Computed values

near-interface Ge vacancy in SiO2/Si0.75Ge0.25(001) (Si0.75Ge0.25 pseudomorphic to Si), at a depth of 2.1 Å in the Si0.75Ge0.25 from interface 1, with 1 Ge + 3 Si as nearest neighbors | DFT-HSE06 (remark: one site in one model; shallow levels aren't counted; the defect moves or rebonds away from this site; includes a wider rearrangement of the stack) | q(EF = E_VBM), Si0.75Ge0.25: 0.00 e | charge state with the lowest formation energy for EF at the CBM of Si0.75Ge0.25: -2 e